We ran mBJ on LiBa2CuSb2 (space group P-6m2) and found that its calculated minimum vertical band gap is 0.911 eV.

When tetragonal RbCs₃Se₂ (space group I-42d, #122) is calculated with HSE06, the energy relative to the P-4m2 ordering is -1.046 meV atom⁻¹.

When trigonal In₂SrBaP₂ (space group P-3m1, #164) is calculated with LDA, the compression modulus is 51 GPa.

When monoclinic GaAlZn₈ (space group C2/m, #12) (biaxial ε∥ = -0.5%, (001) plane) is calculated with r2SCAN, the density of states N(E) averaged over approximately EF ± 0.2 eV is 0.275 states/eV per atom, the energy relative to the unstrained structure is 0.353 meV atom⁻¹ and the average of the two in-plane principal stresses (tension taken as positive) is -0.695 GPa.